Computed values

As2Te5 (space group Fdd2) was studied in DFT-r2SCAN (remark: doubtful: it relaxed to a cell whose proportions differ from the given one's by over 8%), where its one-third of the trace of the high-frequency dielectric tensor equals 7.400 and its zero-frequency electronic refractive index (directional average) equals 2.720. Cs2ScBiTe4 (space group P2/m) was studied in DFT-r2SCAN, where its one-third of the trace of the high-frequency dielectric tensor equals 8.223 and its zero-frequency electronic refractive index (directional average) equals 2.868. Within DFT-r2SCAN, Au2AlGaS4 (space group I-4) (remark: doubtful) is found to have a one-third of the trace of the high-frequency dielectric tensor of 7.619 and a zero-frequency electronic refractive index (directional average) of 2.760. Within r²SCAN+D3(BJ)-ATM, ordered Mg0.5Zn0.5SiO3 (space group I222) is found to have a one-third of the trace of the high-frequency dielectric tensor of 2.427 and a zero-frequency electronic refractive index (directional average) of 1.558.